{"formula": "HgTe (mercuric telluride)", "sg": "#64", "xc": "r2SCAN+rVV10", "density [g/cm³]": 8.48, "energy above competing phases [meV/atom]": 72, "cohesive energy [eV/atom]": 1.71, "observed": "HgTe (F-43m): cohesive energy = 1.64 eV per atom; HgTe (zincblende, F-43m): density = 8.1 g/cm³ (300 K)"}
{"formula": "NiCs2O3", "sg": "#67", "xc": "r2SCAN+rVV10", "largest atomic moment [μB]": 1.78, "magnetisation [T]": 0.00, "lead of parallel spins over the best other order [meV per magnetic atom]": -352}
{"formula": "Na3PO4", "sg": "I-42m", "xc": "r2SCAN meta-GGA", "density [g/cm³]": 2.52, "energy above competing phases [meV/atom]": 37, "cohesive energy [eV/atom]": 4.58, "observed": "Na3PO4 (P-421c): cohesive energy = 3550.7 kJ/mol (enthalpy of atomisation at 298.15 K)"}
{"formula": "Nb2Sc2C3S", "sg": "#194", "xc": "r2SCAN meta-GGA", "formation energy [eV per atom]": -1.12}